Simulation summary

- In₂Pt₂Sc (P6₃/mmc, hexagonal), element: Sc: r2SCAN, harmonic single-axis r.m.s. atomic displacement √⟨u²⟩ of Sc at T = 298 K (r2SCAN meta-GGA) 0.116 Å